Simulation summary

| Formula | Symmetry | Case | Theory | Result |
|---|---|---|---|---|
| tetragonal Zn₂SiS₄ | I-42m, no. 121 | neutral missing S atom | DFT-r2SCAN | total magnetic moment difference (cell with one vacancy minus perfect cell) 0.00 Bohr magnetons |
| orthorhombic Al₉Ni₂Ca₃ | Immm, no. 71 | (001) surface plane, spin-restricted | r2SCAN+rVV10 | electron work function 3.32 eV |
| cubic Ru₃ThC | Pm-3m, no. 221 | - | r2SCAN+rVV10 | cell volume per atom 14.8 Å³ per atom |
| wurtz-stannite SnCdLi₂S₄ | - | - | r2SCAN+rVV10, without spin-orbit coupling, over all directions | electron effective mass 0.30 m0 |
| Sr2MgUO6 | P21/c | - | DFT-r2SCAN | density ρ 6.42 g cm⁻³; energy relative to the most stable decomposition products 9 meV per atom; cohesive energy 6.09 eV atom⁻¹ |
| TmPd6Bi | P4/mmm | (111) surface | DFT-r2SCAN | γ_surf 1.42 J/m^2 |
| trigonal RhMn₂Te₆ | P-31m, no. 162 | - | r2SCAN+rVV10 | formation energy from the elements -0.41 eV atom⁻¹ |
| tetragonal Cu₂Sr₅O₈ | I4/mmm, no. 139 | - | DFT-r2SCAN | cell volume per atom 14.1 Å³ per atom |